First-principles data

Calculations on AgNiPd (P4/nmm, no. 129) with r²SCAN yield a shortest Ni–Ni distance of 2.39 Å, a shortest Ni–Pd bond length of 2.59 Å and a shortest Ag–Ag distance of 2.80 Å. Calculations on AuCa2Pd3 (R-3m, no. 166) with r²SCAN yield a bulk modulus K of 103 GPa. Calculations on MnCrSnCl6 (Cc) with r2SCAN+U+rVV10 yield an abs(C_Q) for Cr of 25.0 MHz, a highest Cr NQR frequency of 12.5 MHz, an electric field gradient V_zz at Sn of 4.35 ×10²¹ V/m² and a quadrupole asymmetry parameter for tin of 0.69. With r²SCAN, we obtain for AgAlY2 (Fm-3m, no. 225) a wavelength of the reflectance dip of 400 nm and a reflectance R(λ_dip) of 40 %. With r²SCAN, we obtain for RaTc2O8 (C2/m) an effective electron mass at 17° to the a* axis of 2.4 m_e, a conduction-band effective mass at 17° from the c axis of 3.6 m_e and an effective electron mass in the b direction of 21 m_e. Calculations on PSn3Y5 (P6_3/mcm, no. 193) with r²SCAN yield an Y 4d partial density of states at the Fermi level per eV per Y atom of 0.27, a Sn 5s partial density of states at the Fermi level per eV per Sn atom of 0.004, a Sn 5p partial density of states at the Fermi level per eV per Sn atom of 0.071 and a P 3p partial density of states at the Fermi level per eV per P atom of 0.085. Calculations on CuF7P (Imma, no. 74) with r2SCAN+U yield a highest spin moment in any atom-centred sphere of 0.80 μB, a mean spin splitting ⟨ΔE_s⟩ of the filled bands (topmost 1 eV) of 0.030 eV, a mean spin splitting ⟨ΔE_s⟩ of the empty bands (lowest 1 eV) of 0.015 eV and a relative energy of the lowest-lying non-altermagnetic spin structure (lowest altermagnet taken as zero) of 0.0 meV per magnetic atom. With r²SCAN, we obtain for CaMgPtGa2 (Imm2) a resistivity–mean free path product along the worst axis of 12.4 ×10⁻¹⁶ Ω m². Calculations on CuNiSc2 (Fm-3m, no. 225) with r²SCAN yield a density of states at the Fermi level of 0.69 per eV per atom. Calculations on MgRu4Si3 (P4/mmm, no. 123) with r²SCAN yield a volume-normalised absorption cross-section of a small spherical particle in water over 400–700 nm of 9.8 μm²/μm³ and a volume-normalised absorption cross-section of a small spherical particle in water over 700–1350 nm of 15 μm²/μm³. With r²SCAN, we obtain for CeMg2P2 (P-3m1, no. 164) an electron occupation of the 5d subshell per cerium atom of 2.3, an electron occupation of the 4f subshell per cerium atom of 1.2, an occupied Ce 4f band center relative to the Fermi level of -0.67 eV, an electron occupation of the 3p subshell per phosphorus atom of 4.5 and an occupied P 3p band center relative to the Fermi level of -3.67 eV. With r²SCAN, we obtain for B4Os4U (I4_1/acd, no. 142) a shortest B–B distance of 1.80 Å, a shortest Os–B bond length of 2.14 Å and a shortest U–Os bond length of 2.93 Å.